Simulation summary

Q: What does r²SCAN+U+rVV10 with independent particles and r²SCAN+U+rVV10's gap, where absorption reaches 1 per μm give for Cs3Mo2Br9 [P63/mmc, #194]?
A: The absorption onset (α = 1 μm⁻¹) is 3.31 eV.